Simulation summary

When Na5LiS6 (Amm2) (-0.75% biaxial strain in the (001) plane) is calculated with PET-OMat-S (machine-learned potential), the V/N is 22 Å³ per atom.